According to PET-OMat-S (machine-learned potential), zinc silicon diarsenide [#160] (under 4.5 GPa) has a volume of 21 Å³ per atom.

According to DFT (LDA), Ga3Al2N4Sb [#8] has a density of states within about 0.2 eV of the Fermi level of 0.159 states/eV per atom.

According to DFT-r2SCAN, Sb2SO6 [#15] has a lowest optical phonon at the zone centre (negative if imaginary) of 44.54 cm⁻¹, a mean electronic relative permittivity of 3.889 and a long-wavelength refractive index (mean over directions) of 1.972.

According to DFT-HSE06, BaSrCa2Ge2 [#31] has a volume of 32 Å³ per atom.

According to DFT-PBEsol, In2AlBP4 [Amm2] has a volume of 20 Å³ per atom.

According to DFT-HSE06, Pd3CuAg2 [#164] has a volume of 15 Å³ per atom.

According to DFT-PBEsol, Pb2CaAsBr2Cl [#123] (remark: without LO-TO splitting) has a highest zone-center phonon frequency of 159 cm⁻¹.

At the DFT-r2SCAN level, C15b Laves phase MgCu4Sn ((001)-plane biaxial strain: -2%) shows a density of states within about 0.2 eV of the Fermi level of 0.142 states/eV per atom, an energy relative to the unstrained cell of 8.133 meV/atom and a mean in-plane stress, positive in tension of -4.684 GPa.